Simulation summary

rev-vdW-DF2 predicts that the elementary step H2* → 2H* on Ir(111) in the presence of 1.9 CH2CHCH2* per nm² (slab area 1.03 × 10⁻¹⁴ cm² per cell) (remark: not checked against measurements) has a reaction energy E_rxn, non-interacting separate adsorbates of -0.80 eV.